Computed values

formula; system; theory; remark; result
O vacancy in the vicinity of the a-In3GaZn2O8/a-HfO2 interface; 6.0 Å into the amorphous HfO2 from interface 2, total charge +2, reaction: H in the O vacancy + H on a nearby anion → the vacancy + H2; HISS; "one path at one site in one model; not checked against measurements"; "forward energy barrier 2.09 eV; reverse reaction barrier 0.55 eV; ΔE_rxn 1.54 eV"
a Si dangling bond (backed by three Si) near the interface of SiO2 on Si0.75Ge0.25(001) strained to Si; 0.8 Å into the Si0.75Ge0.25 from interface 2, total charge +1, reaction: Si-H + H on an anion → bare Si + H2; HSE06; "one path at one site in one model; the H2 is bound to the site; the reactants have a lower arrangement; this method missed its lab check"; "forward energy barrier 0.27 eV; ΔE_rxn 0.01 eV"
O vacancy in the vicinity of the a-InGaZnO4/a-SiO2 interface; 5.9 Å into the amorphous SiO2 from interface 2, total charge 0, reaction: Si-Si + a free H atom → Si• + H-Si, or a bridge of H; HSE06; "one path at one site in one model; not checked against measurements"; forward energy barrier 0.06 eV
ordinary Ge–Ge bond in the vicinity of the Ge(001)/GeO2 interface; 1.1 Å into the Ge from interface 1, total charge 0, reaction: Ge-Ge + HF → Ge-F + H-Ge; HISS; "one path at one site in one model; not checked against measurements"; "forward energy barrier 2.78 eV; reverse reaction barrier 1.39 eV; ΔE_rxn 1.39 eV"
trivalent Si center back-bonded to two Si atoms and one O atom near the Si(001)/HfO2 interface; 0.6 Å into the Si from interface 2, the lower (001) face of Si against HfO2, total charge 0, reaction: Si• + H2 → Si-H + H; HISS; "one path at one site in one model; the released atom ends up bonded, not free; the same calculation in HSE06 missed its lab check"; "forward energy barrier 0.74 eV; reverse reaction barrier 0.69 eV; ΔE_rxn 0.05 eV"
dangling bond on an N atom bonded to two Si, near the Si3N4–Si(001) interface; 1.6 Å into the amorphous Si3N4 from interface 2, total charge 0, reaction: N• + H2 → N-H + H; r2SCAN; "one path at one site in one model; the bonds that change differ from those named; the released atom ends up bonded, not free; a carrier stays in the bands, so the reacting atoms have another charge; not checked against measurements"; "forward energy barrier 0.20 eV; reverse reaction barrier 0.57 eV; ΔE_rxn -0.37 eV"
V_O defect in the vicinity of the interface between Al2O3 and the Ga-terminated (001) surface of GaAs; 1.1 Å into the amorphous Al2O3 from interface 1, the upper cation-terminated (001) face of GaAs against Al2O3, total charge +1, reaction: H in the O vacancy → the vacancy + H on a nearby anion; HSE06; "one path at one site in one model; not checked against measurements"; "forward energy barrier 1.40 eV; reverse reaction barrier 0.74 eV; ΔE_rxn 0.66 eV"
Si dangling bond with mixed Ge/O/Si backbonding near the interface of a HfO2/SiO2 stack on Si0.75Ge0.25(001) pseudomorphic to Si; 0.6 Å into the Si0.75Ge0.25 from interface 1, the upper (001) face of Si0.75Ge0.25 against SiO2, total charge 0, reaction: Si• + HF → Si-F + H; r2SCAN; "one path at one site in one model; the released atom ends up bonded, not free; the reactants have a lower arrangement; not checked against measurements"; "forward energy barrier 0.95 eV; ΔE_rxn -0.91 eV"